| Compound | Space group | Case | Functional | Remark | Result |
|---|---|---|---|---|---|
| monoclinic ZrO2 | - | fluorine–aluminum defect pair (F_{O}–Al_{Zr}), charge 0, on the O site with 3 Zr at 2.05 to 2.16 Å, atom: Zr with 6 O at 2.04 to 2.25 Å and 1 F at 2.20 Å, 2.2 Å from the defect | PBEsol ΔSCF on r²SCAN geometries | such values missed their lab check, which had only other elements | change in zirconium 3d binding energy from its perfect-crystal value 0.27 eV |
| ZrHfO4 | Pc | hydrogen–vacancy defect pair (H_{i}–V_{O}), polar orthorhombic phase, Hf and Zr in alternate (001) planes, charge +1, on the O site with 2 Hf at 2.04 to 2.14 Å and 1 Zr at 2.17 Å, atom: Zr with 6 O at 2.03 to 2.23 Å and 1 H at 2.26 Å, 2.3 Å from the defect | r²SCAN ΔSCF | such values missed their lab check, which had only other elements; the H fills the vacancy | change in zirconium 3d binding energy from its perfect-crystal value 0.15 eV; initial-state Zr 3d binding-energy shift with respect to the pristine crystal 0.21 eV; screening contribution to the Zr 3d binding-energy shift with respect to the pristine crystal -0.06 eV |